First-principles data

compound  system  functional  remark  molecular adsorption energy (negative if bound) [eV]
bare Cu(111)  (cyclopentadienyl)tris(dimethylamido)hafnium adsorbed on a full inhibitor layer of methanesulfonic acid (bound by MeSO3H → CH3SO3* + ½ H2; 5.4 per nm²), 1.48 nm² cell  r²SCAN+rVV10  not checked against measurements; the reference layer relaxed to a lower form  -0.74
methylated amorphous SiO2 (a model of SiOCH), with 2.8 Si-CH3 and 1.4 OH per nm²  HfCl4 adsorbed on a full inhibitor layer of acetic acid (bound by AcOH + OH* → C2H3O2* + H2O; 0.7 per nm²), 1.45 nm² cell  HSE06-D3(BJ)//r²SCAN+rVV10  not checked against measurements; one patch of a glass that a learned potential made; the slab may have a lower form  -1.15